{"formula": "solid Os(C17H29)(CO)2H (C17H29 has SMILES CC(C)c1c[c-](C(C)C)c(C(C)C)c1C(C)C)", "case": "molecular crystal, space group C2/c, 4 formula units per primitive cell, hypothetical packing copied from the Ru analogue, an ordered model of a disordered crystal", "xc": "rev-vdW-DF2", "remark": "this method missed its lab check on differences between like compounds", "vibrational zero-point energy of the vapour relative to the solid [kJ/mol]": -3.4}
{"formula": "solid Mg(C6H8B)2 (C6H8B has SMILES CB1C=C[CH-]C=C1)", "case": "molecular solid crystallizing in P21/c, primitive cell containing 2 formula units", "xc": "rev-vdW-DF2", "remark": "this method missed its lab check on differences between like compounds", "vibrational zero-point energy of the vapour relative to the solid [kJ/mol]": -4.4}
{"formula": "sublimation Fe2(StBu)2(NO)4(s) → Fe2(StBu)2(NO)4(g)", "case": "molecular solid, space group: C2/m, formula units per primitive cell: 1", "xc": "rev-vdW-DF2", "remark": "this method missed its lab check on differences between like compounds", "vibrational zero-point energy of the vapour relative to the solid [kJ/mol]": -3.9}
{"formula": "solid Sn(C7H11N2)2 (C7H11N2 has SMILES CN(C)Cc1ccc[n-]1)", "case": "molecular crystal, space group P21/c, 4 formula units per primitive cell", "xc": "rev-vdW-DF2", "remark": "this method missed its lab check on differences between like compounds", "vibrational zero-point energy of the vapour relative to the solid [kJ/mol]": -2.5}
{"formula": "solid Cu(thd)2", "case": "molecular solid crystallizing in P21/c, primitive cell containing 2 formula units", "xc": "rev-vdW-DF2", "remark": "this method missed its lab check on differences between like compounds", "vibrational zero-point energy of the vapour relative to the solid [kJ/mol]": -2.1}